Computed values

MgHg$_{4}$SeTe$_{4}$ (Imm2), (100) face, 9.1-Å-thick slab
functional: rSCAN
computed smallest direct gap: 1.063 eV

thallium(I) hexafluoroantimonate (C2/m), (100) face, 15.3-Å-thick slab
functional: HSE12s
computed smallest direct gap: 5.592 eV

HgZn$_{2}$Te$_{3}$ (Imm2), (010) face, 19.7-Å-thick slab
functional: HISS+SOC
computed smallest direct gap: 1.683 eV

Ge$_{2}$Bi$_{2}$Se$_{5}$ (P-3m1), 2D sheet, 2L
functional: GW (G0W0@r2SCAN)
computed smallest direct gap: 0.689 eV